CuAgGa4As2Te4 (C222) was studied in vdW-DF2, where its bulk modulus equals 36 GPa.
Within MACE-MPA-0 (machine-learned potential), LaZrPd2Sb2 (P-3m1) is found to have a minimum optical phonon frequency ω_min at the Γ point (imaginary modes negative) of 52.18 cm^-1.
In2Ga4PSb5 (P3m1) was studied in r²SCAN, where its minimum optical phonon frequency ω_min at the Γ point (imaginary modes negative) equals 27.63 cm^-1.
CoPt2Sn (P4/mmm) (in the RhPt2Sn lattice) was studied in LDA, where its total magnetic moment per atom equals 0.25 μB per atom.
Within MACE-MPA-0 (machine-learned potential), LaCo2GeP (I4mm) is found to have a bulk modulus of 112 GPa.
MgPd2Ag (Fm-3m) was studied in GGA-PBEsol, where its c44 equals 78.19 GPa, its ħω_p (directional average) equals 5.701 eV, its mean ρ0 × λ over crystal directions equals 16.05 10⁻¹⁶ Ω m² and its Hill-averaged Poisson ratio equals 0.399.
Within vdW-DF-cx, InAl2N3 (I-4m2) (+1% (001) biaxial strain) is found to have a mean atomic volume of 12.1 Å³/atom.
zinc-blende CdSe (+1.5% uniaxial deformation along [110]) was studied in r²SCAN (remark: without LO-TO splitting), where its maximum zone-center phonon frequency (no LO-TO splitting) equals 163 cm^-1. In experiments on unstrained CdSe (zincblende, F-43m), the zone-centre TO phonon is 169 cm⁻¹ (300 K).
Nb2V2CN3 (Pm) was studied in PET-MAD-S 1.6 (machine-learned potential) (remark: without LO-TO splitting), where its maximum zone-center phonon frequency (no LO-TO splitting) equals 714 cm^-1.
TiAuAl (F-43m) was studied in r²SCAN, where its hole eff. mass (directional harmonic avg.) equals 1.625 m_e, its modulus of rigidity (Hill average) equals 61.26 GPa, its aggregate Young's modulus Y (VRH) equals 159.0 GPa, its c11 equals 189.2 GPa and its c12 equals 102.2 GPa.
Within HSE06, AgCNTe (Cm) is found to have a highest zone-center phonon frequency of the computed cell of 2265 cm^-1.
Within GGA-PBEsol, CaCu2 (Imma) is found to have a density of states within about 0.2 eV of the Fermi energy of 0.381 states/eV per atom, a modulus of rigidity (Hill average) of 29.00 GPa, an aggregate Young's modulus Y (VRH) of 76.09 GPa, a Hill-averaged Poisson ratio of 0.312, a longitudinal wave velocity of the polycrystalline aggregate of 4.509 km/s and an aggregate shear-wave velocity VS of 2.357 km/s.